First-principles data

Q: What does DFT-r2SCAN give for ScIrSn2 (Cmcm)?
A: The average interband dielectric loss factor ε″ over the 800–2500 nm band is 28.

Q: What does DFT-r2SCAN give for Sr₂Ir₁₂Si₇ (P-6, no. 174)?
A: The average interband dielectric loss factor ε″ over the 800–2500 nm band is 37.

Task: estimate the DFT-r2SCAN result for Cr₃Mn₅ (Cmmm, no. 65).
Answer: average interband dielectric loss factor ε″ over the 800–2500 nm band 23

Task: estimate the DFT-r2SCAN result for HfPdAu (Cmmm, no. 65).
Answer: average interband dielectric loss factor ε″ over the 800–2500 nm band 15

Q: What does DFT-r2SCAN give for Ti₃Ta₃Pt₂ (R32, no. 155)?
A: The average interband dielectric loss factor ε″ over the 800–2500 nm band is 53.

Q: What does DFT-r2SCAN give for Ag₂Au₈Al (C2/m, no. 12)?
A: The average interband dielectric loss factor ε″ over the 800–2500 nm band is 35.

Task: estimate the DFT-r2SCAN result for Sc₃NiPd₂ (P4/mmm, no. 123).
Answer: average interband dielectric loss factor ε″ over the 800–2500 nm band 13

Task: estimate the r²SCAN+rVV10 result for La4BBrCl4 (C2/m).
Answer: average interband dielectric loss factor ε″ over the 800–2500 nm band 4.3

Q: What does r²SCAN+rVV10 give for La5SnSe4 (I4/m)?
A: The average interband dielectric loss factor ε″ over the 800–2500 nm band is 5.5.

Task: estimate the DFT-r2SCAN result for Sr₂Au₁₇ (R-3m, no. 166).
Answer: average interband dielectric loss factor ε″ over the 800–2500 nm band 48

Q: What does DFT-r2SCAN give for Ti2PtGa2 (P4/mbm)?
A: The average interband dielectric loss factor ε″ over the 800–2500 nm band is 29.

Q: What does DFT-r2SCAN give for C54 TiGe2 (Fddd)?
A: The average interband dielectric loss factor ε″ over the 800–2500 nm band is 33.

Task: estimate the DFT-r2SCAN result for CrFeRh₄Ga₂ (P4/mmm, no. 123).
Answer: average interband dielectric loss factor ε″ over the 800–2500 nm band 31

Task: estimate the DFT-r2SCAN result for ScHfCu₄ (P4/mmm, no. 123).
Answer: average interband dielectric loss factor ε″ over the 800–2500 nm band 20

Q: What does r²SCAN+rVV10 give for Rb₂TlSb₂ (C2/m, no. 12)?
A: The average interband dielectric loss factor ε″ over the 800–2500 nm band is 7.3.

Task: estimate the r²SCAN+rVV10 result for Ba₂BiAs₂ (Immm, no. 71).
Answer: average interband dielectric loss factor ε″ over the 800–2500 nm band 12